Simulation summary

r2SCAN run on orthorhombic CsK5S6 (Amm2) finished: mass density = 2.245 g/cm3, average distance from each atom to its closest neighbor = 2.671 Å, a-axis length = 5.985 Å, b lattice parameter = 15.06 Å, cell length c = 8.547 Å, avg. distance from K to its 6 NNs = 3.242 Å
r2SCAN run on monoclinic O6SnSr2Zr (C2/m), neutral Sr vacancy, 30-atom host supercell finished: total spin moment per cell = 2 μB, maximum local spin moment = 0.227 μB
PET-OMat-S (machine-learned potential) run on 2H-MoS2 (P63/mmc), Co-for-Mo substitution, 1 of 8 replaced (remark: doubtful: it includes the strain energy of another functional's geometry) finished: substitution energy = 3.23 eV
PBEsol run on AlBaGa3, (100) slab, approx. thickness 11 Å, Sn instead of the outermost Al finished: calculated electronic band gap = 0.00 eV
r2SCAN run on Tl3SeF (P21/m) finished: calculated E_g (direct) = 1.282 eV
r2SCAN+rVV10 run on TaNbCo (Fmmm) finished: DOS near E_F (about ±0.4 eV) = 0.893 states/eV per atom
PET-OMAD-S (machine-learned potential) run on tetragonal Au6MgPd (I4/mmm) (remark: without LO-TO splitting) finished: maximum zone-center phonon frequency (no LO-TO splitting) = 259 1/cm
HSE06 run on KYGeS4 (P21), Te substituting for S (site 3 of 4), 1 in 16 finished: a-axis length = 6.564 Å, b lattice parameter = 6.777 Å, cell length c = 8.807 Å, average distance from the dopant atom to the nearest neighboring atom = 2.532 Å, change in average atomic volume = 3.267 %
MACE-MPA-0+D3(BJ) (machine-learned potential) run on monoclinic AlGaMg2S5 (C2/m) finished: Voigt–Reuss–Hill shear modulus = 27.51 GPa, Young's modulus (Voigt–Reuss–Hill average) = 69.96 GPa, max. Γ phonon freq. (computed cell) = 544.0 1/cm, Mg2Ga2S5–Mg2Al2S5 mixing energy (P-3m1 endmembers as reference) = -4.148 meV atom⁻¹, Poisson's ratio (Voigt–Reuss–Hill average) = 0.271
LDA run on (001) tetragonal LiN2U surface (I41/amd), 11.0-Å-thick slab (remark: doubtful: it includes the strain energy of another functional's geometry) finished: γ_surf = 1.01 J m-2
PBEsol run on BaMgAg2In2 (C2/m), Rb substituting for Ba, 1 in 4 finished: substitution energy = 1.26 eV
HSE06 run on wolframite-type O4ScTa, Ni-for-Sc substitution, 1 of 8 replaced finished: a-axis length = 4.772 Å, b lattice parameter = 5.673 Å, cell length c = 5.093 Å, mean distance between the dopant and its 6 nearest neighbours = 2.023 Å, change in average atomic volume = -1.117 %
r2SCAN run on LiNbTe2 (P63/mmc) finished: calculated maximum gap around the Fermi energy = 0.622 eV, calculated electronic gap between occupied and empty levels = 0.622 eV
HSE06 run on trigonal MoNbW4 (P3m1), neutral W vacancy (next to 8 W), 36-atom host supercell, chemical potentials taken from the elemental phases (remark: doubtful: it includes the strain energy of another functional's geometry) finished: defect formation enthalpy ΔH_f = 5.07 eV
LDA run on Mo2Ti3, (0001) slab, ≈9-Å-thick layer, film plane {111} in the underlying cubic frame, outermost Ti exchanged for Mn finished: DOS near E_F (about ±0.2 eV) = 0.931 states/eV per atom
HSE06 run on zinc-blende GaP (F-43m), Hf substituting for Ga, 1 in 16 (remark: doubtful: the moment doesn't fit the electron count, so bands are partly filled on this k-mesh) finished: calculated maximum gap around the Fermi energy = 1.791 eV, calculated electronic gap between occupied and empty levels = 0.000 eV, total spin moment per cell = 0.501 μB, maximum local spin moment = 0.224 μB; vs measured: undoped GaP (zincblende, F-43m): band gap = 2.3 eV (300 K)
r2SCAN+rVV10 run on (001) orthorhombic Cr5MnTa6 surface (Immm), 13.0-Å-thick slab finished: γ_surf = 3.43 J m-2
HSE06 run on (010) monoclinic BaCs2I4 surface (C2/m), 10.1-Å-thick slab finished: calculated electronic band gap = 4.51 eV
PBEsol run on cubic CGa2Ti6 (Fm-3m) finished: lowest q = 0 optical phonon frequency ν_opt (minus sign if imaginary) = 109.7 1/cm
SevenNet-l3i5 (machine-learned potential) run on (11-20) hexagonal B4CaNb surface (P6/mmm), 7.7-Å-thick slab finished: γ_surf = 1.77 J m-2
PBEsol run on monoclinic As2Ga2In3Sb3 (C2), Ge-for-As substitution (next to 4 In), 1 of 6 replaced finished: substitution energy = 0.87 eV
PBEsol run on (100) tetragonal Au3Ti2 surface (P4/nmm), 6.7-Å-thick slab finished: average distance from each atom to its closest neighbor = 2.664 Å, geometric slab thickness excluding atomic radii = 5.053 Å, shortest interatomic contact = 2.624 Å
r2SCAN run on orthorhombic Ag2In (Pnma) finished: ΔH_f = -0.04 eV atom⁻¹
HSE06 run on (010) orthorhombic CdFHO surface (Pmn21), 11.0-Å-thick slab finished: calculated electronic band gap = 3.94 eV
r2SCAN run on hexagonal AgGe2La2Pd (P-6m2) finished: a-axis length = 4.420 Å, cell length c = 8.435 Å, mass density = 7.416 g/cm3, average distance from each atom to its closest neighbor = 2.787 Å, shortest interatomic contact = 2.552 Å
rVV10 run on Bi5SbTe9 (P3m1), Zr substituting for Bi (site 4 of 5), 1 in 15 finished: calculated maximum gap around the Fermi energy = 0.298 eV, calculated electronic gap between occupied and empty levels = 0.000 eV
SevenNet-0 (machine-learned potential) run on cubic CuHfMgNi (F-43m) finished: bulk modulus = 126 GPa
HSE06 run on tetragonal PPdSr (I41md), Cl-for-P substitution, 1 of 10 replaced finished: substitution energy = -0.90 eV
BEEF-vdW run on Au2Ca2Zn, (100) slab, film thickness ~11 Å, plane indexed on the ordered lattice, Ba replacing the outermost Ca atoms (remark: doubtful) finished: DOS near E_F (about ±0.2 eV) = 0.591 states/eV per atom
PBEsol run on NbSn2S6, sheet finished: DOS near E_F (about ±0.4 eV) = 0.234 states/eV per atom
LDA run on (001) orthorhombic HfO4V surface (Pmmm), 10.0-Å-thick slab finished: work function Φ = 7.07 eV
r2SCAN+SOC run on NbS2, Se-for-S substitution in a sheet, 1 of 24 replaced (remark: doubtful: it includes the strain energy of another functional's geometry) finished: substitution energy = -0.14 eV